Q: What does DFT-HSE06 give for AlGaSb2 (P-4m2) (remark: doubtful: it includes the strain energy of another functional's geometry)?
A: The formation energy referenced to the F-43m phases of AlSb and GaSb is 1.474 meV per atom.